Computed values

Task: estimate the DFT-r2SCAN result for rhombohedral Bi₃O₃S (#148).
Answer: mass density 8.31 g/cc, energy above the convex hull of competing phases 124 meV per atom, cohesive energy Ec 3.54 eV/atom and N(EF) 0.25 per eV per atom

Q: What does r2SCAN+rVV10 give for the (103) surface of Cu2MgSiTe4 (I-42m)?
A: The E_surf is 0.55 J/m2.